Calculated properties

At the LDA level, Li substituting for Na in NaNCO (R3m) (1 in 8) shows a lattice constant a of 3.432 Å, a unit cell dimension c of 14.85 Å, an avg. dopant–NN distance (6 neighbors) of 2.227 Å and a change in average atomic volume of -3.001 %.
At the GGA-PBE level, the (10-10) surface of SiGe (P63mc) (13.6 Å film, hydrogen-capped) shows a calculated minimum direct band gap of 0.613 eV.
According to GGA-PBEsol, the (100) surface of TaMoC2 (Imm2) (7.4 Å film) has a mean density of states in a window of roughly ±0.2 eV centred on E$_F$ of 0.698 states/eV per atom.
According to B3LYP, MoV$_2$O$_8$ (Cm) has a calculated minimum direct band gap of 2.889 eV.